* Pd₄NiCr (C2/m, #12): r²SCAN quadrupole coupling size (Ni) 10.5 MHz, highest NQR line (Ni) 5.59 MHz
* FeMoTa₄ (P4/mmm, #123): r2SCAN+SOC magnetic anisotropy constant 1.72 MJ/m³, magnetic anisotropy energy 1.1 meV per magnetic atom
* SnSb2Te4 on PbI2: r2SCAN+rVV10 with HSE06 band edges electron barrier from the lower sheet into the upper -0.072 eV
* NiAu2ScO6 (C2/c): r2SCAN+U quadrupole coupling size (Au) 182 MHz, highest NQR line (Au) 95.7 MHz
* Ga₂Ir₂Sr₃ (Pbcm, #57): r²SCAN field gradient Vzz (Ir) -25.6 ×10²¹ V/m², field gradient's asymmetry (Ir) 0.87, quadrupole coupling size (Ir) 505 MHz, highest NQR line (Ir) 283 MHz
* LaIrZnGe2 (I-4m2): r²SCAN quadrupole coupling size (Ir) 155 MHz, highest NQR line (Ir) 77.3 MHz
* LaRu4Sb12 (Im-3): revTPSS lattice constant a 9.274 Å; vs experimental value: a = 9.278 Å (filled skutterudite, high-pressure synthesis)
* YIr2O6 (P-31m): r²SCAN field gradient Vzz (Ir) 5.53 ×10²¹ V/m², field gradient's asymmetry (Ir) 0.00, quadrupole coupling size (Ir) 109 MHz, highest NQR line (Ir) 54.5 MHz
* MoLu₂O₆ (C2/c, #15): r2SCAN+SOC undoped conductivity over relaxation time (best conducting, 900 K) 0.00011 ×10¹⁸ per Ω m s
* Ca3Ir4Ga4 (I-43m): r²SCAN quadrupole coupling size (Ir) 330 MHz, highest NQR line (Ir) 165 MHz
* MnNa₂Cl₄ (Pbam, #55): r2SCAN+SOC magnetic anisotropy constant 0.050 MJ/m³, magnetic anisotropy energy 0.049 meV per magnetic atom
* ordered Hf₀.₅Zr₀.₅O₂ (Cmmm, #65), conduction electrons: PBEsol on HSE06 bands+SOC (remark: The power factor isn't converged with the carriers' mesh of wavevectors) drift mobility at 300 K 37 cm²/(V s), weighted mobility at 300 K 98 cm²/(V s), diffusion coefficient at 300 K 0.96 cm²/s, momentum relaxation time at 300 K 19 fs, acoustic branches share of resistance to nearest 5 percent 0.00, conductivity mass at 300 K 0.94 m_e